DFT results

O vacancy with added 2 F near the interface of amorphous SiO2 on amorphous InGaZnO4 (model 2), 0.5 Å from interface 2 on the amorphous SiO2 side; HISS (remark: one site in one model; includes a wider rearrangement of the stack; not checked against measurements); binding energy (positive if bound) relative to 2 free F atoms (charge 0 before and after): 10.65 eV; binding energy (positive if bound) relative to 2 free F atoms (Fermi level at the VBM of amorphous InGaZnO4): 4.12 eV; binding energy (positive if bound) relative to 2 free F atoms (Fermi level at mid-gap of amorphous InGaZnO4): 7.68 eV; binding energy (positive if bound) relative to 2 free F atoms (Fermi level at the CBM of amorphous InGaZnO4): 10.65 eV
V_O–2F complex near the a-Al2O3/bixbyite In2O3(001) interface, 0.1 Å from interface 1 on the amorphous Al2O3 side; DFT-r2SCAN (remark: one site in one model; includes a wider rearrangement of the stack; not checked against measurements); binding energy (positive if bound) relative to 2 free F atoms (charge 0 before and after): 9.98 eV
V_O + 2 F near the a-Al2O3/a-In3GaZn2O8 interface, 6.7 Å from interface 2 on the amorphous In3GaZn2O8 side; HISS (remark: one site in one model; not checked against measurements); binding energy (positive if bound) relative to 2 free F atoms (charge 0 before and after): 9.18 eV
an S vacancy with added 2 F near the interface of amorphous SiO2 on monolayer MoS2, 1.5 Å into the monolayer MoS2 from interface 1; r2SCAN+rVV10 (remark: one site in one model; a nearby site is lower; a lower state of another sort isn't counted; not checked against measurements); binding energy (positive if bound) relative to 2 free F atoms (charge 0 before and after): 7.42 eV; binding energy (positive if bound) relative to 2 free F atoms (Fermi level at the VBM of monolayer MoS2): 7.42 eV
an O vacancy with added 2 F near the interface of amorphous HfO2 on amorphous In2O3, 0.0 Å into the amorphous HfO2 from interface 1; HISS (remark: one site in one model; a lower structure may be missing; includes a wider rearrangement of the stack; not checked against measurements); binding energy (positive if bound) relative to 2 free F atoms (Fermi level at the VBM of amorphous In2O3): 4.23 eV; binding energy (positive if bound) relative to 2 free F atoms (Fermi level at mid-gap of amorphous In2O3): 7.19 eV; binding energy (positive if bound) relative to 2 free F atoms (Fermi level at the CBM of amorphous In2O3): 10.15 eV
V_O + 2 F near the a-HfO2/a-InGa3Zn2O8 interface, 1.0 Å from interface 1 on the amorphous HfO2 side; HISS (remark: one site in one model; includes a wider rearrangement of the stack; a lower structure may be missing; not checked against measurements); binding energy (positive if bound) relative to 2 free F atoms (charge +2 before and after): 5.78 eV; binding energy (positive if bound) relative to 2 free F atoms (Fermi level at the VBM of amorphous InGa3Zn2O8): 5.78 eV; binding energy (positive if bound) relative to 2 free F atoms (Fermi level at mid-gap of amorphous InGa3Zn2O8): 6.70 eV; binding energy (positive if bound) relative to 2 free F atoms (Fermi level at the CBM of amorphous InGa3Zn2O8): 10.51 eV
V_O + 2 F near the a-HfO2/a-InGaZn4O7 interface, 2.7 Å from interface 1 on the amorphous InGaZn4O7 side; DFT-r2SCAN (remark: one site in one model; includes a wider rearrangement of the stack; a lower structure may be missing; not checked against measurements); binding energy (positive if bound) relative to 2 free F atoms (Fermi level at the VBM of amorphous InGaZn4O7): 6.23 eV; binding energy (positive if bound) relative to 2 free F atoms (Fermi level at mid-gap of amorphous InGaZn4O7): 7.56 eV; binding energy (positive if bound) relative to 2 free F atoms (Fermi level at the CBM of amorphous InGaZn4O7): 8.88 eV
O vacancy with added 2 F near the interface of amorphous Al2O3 on β-Ga2O3(-201), 1.1 Å from interface 1 on the amorphous Al2O3 side; DFT-HSE06 (remark: one site in one model; a lower structure may be missing; not checked against measurements); binding energy (positive if bound) relative to 2 free F atoms (Fermi level at the VBM of β-Ga2O3): 3.96 eV; binding energy (positive if bound) relative to 2 free F atoms (Fermi level at mid-gap of β-Ga2O3): 8.16 eV